Computed values

Formula; Symmetry; Case; Functional; Energy of substitution [eV]
orthorhombic MoAl₂; Cmmm, no. 65; Cd-for-Al substitution (site 2 of 3), 1 out of 36; PET-OMat-S (machine-learned potential); 1.55